Calculated properties

## YSc2In2N5 [R3m], -0.75% uniaxial strain along [11-20]
DFT (PBEsol) results
volume: 12.3 Å³/atom

## BaZnAsI [Pmm2]
PBE+D3(BJ) results
volume: 37.9 Å³/atom

## HfTa3C4 [C2/m]
TPSS results
remark: doubtful: it includes the strain energy of another functional's geometry
E_f: -0.84 eV atom⁻¹

## CoNiAu2Sn4 [C2/m]
WC results
calculated energy band gap: 0.00 eV

## La2Pd4Ga3Al3 [P6/mmm]
revPBE results
N(E) within ~0.4 eV of EF: 0.435 states/eV per atom

## MnTe [Cmcm]
r2SCAN meta-GGA results
N(E) within ~0.4 eV of EF: 0.185 states/eV per atom
maximum local spin moment: 4.179 Bohr magnetons
observed: MnTe (NiAs type, P63/mmc): ordered moment 5 μB (for Mn)

## Ga2NSb [P3m1]
DFT (PBE) results
N(E) within ~0.2 eV of EF: 0.349 states/eV per atom

## B4AsSb3 [Amm2]
DFT (PBEsol) results
E_f: 0.31 eV atom⁻¹